DFT results

formula & symmetry & method & onset of direct absorption at 1 per μm [eV] & calculated onset above band gap [eV] & onset of direct absorption at 10 per μm [eV] & direct absorption at 589 nm [per μm] & efficiency of an ideal solar cell 0.5 μm thick by direct absorption [%] \\
\hline
RbNaHfCl6 & P-31c, trigonal & r2SCAN+rVV10 shifted to the HSE06 gap & 5.84 & 0.03 & 5.93 & 0.00 & 0.0 \\